Cu3Sn(PO4)4 (space group Pm, No. 6), (010) face, 2 O termination above Cu2P2O4, from the bulk band edges
functional: HSE06
IP: 8.81 eV

indium(II) telluride (space group R3m, No. 160)
functional: r2SCAN+rVV10 with HSE06 band edges
p-type limit of EF − EV: -0.97 eV

lutetium disilicate (space group C2/m, No. 12), H interstitial
functional: DD-RSH-CAM
(+/-) charge transition level above the VBM: 5.84 eV
(+/-) charge transition level below the CBM: 2.71 eV

Fe2ScF9 (space group P-3m1, No. 164), (10-10) face, a half layer of F termination above FeF, 2 F and ScF
functional: r2SCAN+U
occupied surface-state energy relative to the VBM: 0.53 eV
average surface stress (fxx + fyy)/2 (positive in tension): 0.1 N/m

ferroelectric orthorhombic hafnium(IV) oxide, N interstitial
functional: HSE06
remark: further charges may be stable
(3+/+) charge transition level above the VBM: 1.41 eV
(3+/+) charge transition level below the CBM: 4.68 eV
(+/0) charge transition level above the VBM: 2.20 eV
(+/0) charge transition level below the CBM: 3.89 eV
(0/-) charge transition level above the VBM: 2.86 eV
(0/-) charge transition level below the CBM: 3.23 eV

InVO4 (space group Cmcm), F on O's site, site 8f at 0 0.25 0.05
functional: r2SCAN with HSE06 band edges
remark: further charges may be stable
number of unpaired electrons in the +1 charge state: 0.00
number of unpaired electrons in the 0 charge state: 1

Rb2LiVCl6 (space group C2/m, No. 12), (100) face, Rb termination above Cl
functional: r2SCAN+U
atom-projected moment m of the V atoms closest to the surface: 1.75 Bohr magnetons

SiC, Pt migration by the interstitial mechanism, 4H, charge 0
functional: CCSD(T) embedded in RPA+
remark: this method missed its lab check
Em in the (0 0 1) plane: 0.86 eV